Calculated properties

DFT (r2SCAN) predicts that BeThN2 [P21/c] has a crystal density of 9.06 g/cm^3, a signed distance to the hull of all other phases (positive above) of 98 meV per atom and a cohesive energy per atom of 6.31 eV per atom. In the lab, BeThN2 (hexagonal) shows a density of 9.464 g/cm³ (X-ray density). RPBE predicts that RhPtP (100) [F-43m] has a ΔE_S (RPBE) of -0.97 eV. r2SCAN+rVV10 predicts that the (100) surface of CsBiO2 [Pbcm] has an ionization energy of 4.55 eV. DFT (r2SCAN) predicts that Y2Cu5Be2Al3 [C2/m] has a shear modulus of 70 GPa and a Young modulus of 174 GPa.